Simulation summary

Q: What does optB88-vdW on rev-vdW-DF2 geometries give for an ordered monolayer of the phosphonic acid C6H7O3P (R-PO(OH)2 → RPO3H* + ½ H2, R = phenyl) on bare Cu(111) (3.64 molecules per nm², 1 per cell) (remark: not checked against measurements)?
A: The ΔE<sub>rxn</sub> per molecule (vs uncoated surface + gas, negative if favourable) is -1.87 eV.

Q: What does BEEF-vdW on rev-vdW-DF2 geometries give for an ordered monolayer of the phosphonic acid C4H11O3P (R-PO(OH)2 → RPO3* + H2, R = butyl) on Ru(0001) (clean surface) (3.17 molecules per nm², 1 per cell) (remark: not checked against measurements)?
A: The ΔE<sub>rxn</sub> per molecule (vs uncoated surface + gas, negative if favourable) is -1.63 eV and the bare-surface work function Φ<sub>0</sub> is 5.23 eV.

Task: estimate the r2SCAN+rVV10 on rev-vdW-DF2 geometries result for an ordered monolayer of the amine C4H11N (R-NH2 → RNH2*, R = butyl) on unmodified HfO<sub>2</sub>(001) in the monoclinic phase (3.79 molecules per nm², 1 per cell) (remark: not checked against measurements).
Answer: ΔE<sub>rxn</sub> per molecule (vs uncoated surface + gas, negative if favourable) -1.99 eV

Q: What does optB88-vdW on rev-vdW-DF2 geometries give for an ordered monolayer of the aminosilane C12H29NSi (O-H* + R-SiMe2(NMe2) → O-SiMe2R* + HNMe2, R = octyl) on (0001) plane of low quartz (α-SiO<sub>2</sub>) with a silanol number of 9.7 OH/nm² (all geminal) (2.44 molecules per nm², 2 per cell) (remark: not checked against measurements)?
A: The ΔE<sub>rxn</sub> per molecule (vs uncoated surface + gas, negative if favourable) is -1.36 eV.

Task: estimate the rev-vdW-DF2 result for an ordered monolayer of the sulfonic acid C4H10O3S (R-SO3H → RSO3* + ½ H2, R = butyl) on W(110) (clean surface) (4.04 molecules per nm², 2 per cell) (remark: not checked against measurements).
Answer: ΔE<sub>rxn</sub> per molecule (vs uncoated surface + gas, negative if favourable) -2.70 eV, area-normalized reaction energy with respect to the uncoated substrate and the vapor (negative values favorable) -10.9 eV/nm² and bare-surface work function Φ<sub>0</sub> 5.07 eV

Task: estimate the r2SCAN+rVV10 on rev-vdW-DF2 geometries result for an ordered monolayer of the phosphonic acid C7H9O3P (R-PO(OH)2 → RPO3H* + H*, R = benzyl, H* on a surface anion) on pristine (111) face of Cu<sub>2</sub>O (4.84 molecules per nm², 3 per cell) (remark: not checked against measurements; a non-stoichiometric surface may be more stable; not every molecule is bonded to the surface; protons moved, so the layer isn't quite the equation's product; includes a rearrangement of the surface).
Answer: ΔE<sub>rxn</sub> per molecule (vs uncoated surface + gas, negative if favourable) -2.39 eV

Q: What does optB88-vdW on rev-vdW-DF2 geometries give for an ordered monolayer of C6H6O (R-OH → RO* + H*, R = phenyl, H* on a surface anion) on adsorbate-free α-Al<sub>2</sub>O<sub>3</sub>(0001) (2.56 molecules per nm², 1 per cell) (remark: not checked against measurements)?
A: The ΔE<sub>rxn</sub> per molecule (vs uncoated surface + gas, negative if favourable) is -2.43 eV.

Task: estimate the r2SCAN+rVV10 on rev-vdW-DF2 geometries result for an ordered monolayer of the sulfonic acid C8H18O3S (R-SO3H → RSO3* + H*, R = octyl, H* on a surface anion) on unmodified ZrO<sub>2</sub>(-111) in the monoclinic phase (4.51 molecules per nm², 2 per cell) (remark: not checked against measurements).
Answer: ΔE<sub>rxn</sub> per molecule (vs uncoated surface + gas, negative if favourable) -3.06 eV

Task: estimate the optB88-vdW on rev-vdW-DF2 geometries result for an ordered monolayer of the thiol C18H38S (R-SH → RS* + ½ H2, R = octadecyl) on Au(111) (clean surface) (4.58 molecules per nm², 1 per cell) (remark: not checked against measurements; without the metal adatoms that real thiolates bind; without the herringbone reconstruction).
Answer: ΔE<sub>rxn</sub> per molecule (vs uncoated surface + gas, negative if favourable) -2.63 eV

Task: estimate the BEEF-vdW on rev-vdW-DF2 geometries result for an ordered monolayer of the carboxylic acid C12H24O3 (R-COOH → RCOO* + H*, R = 11-hydroxyundecyl, H* on a surface anion) on unmodified WO<sub>3</sub>(001) in the monoclinic phase (1.84 molecules per nm², 1 per cell) (remark: not checked against measurements; protons moved, so the layer isn't quite the equation's product).
Answer: ΔE<sub>rxn</sub> per molecule (vs uncoated surface + gas, negative if favourable) -1.60 eV

Task: estimate the optB88-vdW on rev-vdW-DF2 geometries result for an ordered monolayer of the phosphonic acid C18H39O3P (R-PO(OH)2 → RPO3H* + ½ H2, R = octadecyl) on bare Mo(110) (4.77 molecules per nm², 1 per cell) (remark: not checked against measurements).
Answer: ΔE<sub>rxn</sub> per molecule (vs uncoated surface + gas, negative if favourable) -5.06 eV

Q: What does optB88-vdW on rev-vdW-DF2 geometries give for an ordered monolayer of the sulfonic acid C12H26O3S (R-SO3H → RSO3* + H*, R = dodecyl, H* on a surface anion) on clean anatase TiO<sub>2</sub>(101) surface (5.17 molecules per nm², 2 per cell) (remark: not checked against measurements)?
A: The ΔE<sub>rxn</sub> per molecule (vs uncoated surface + gas, negative if favourable) is -2.94 eV.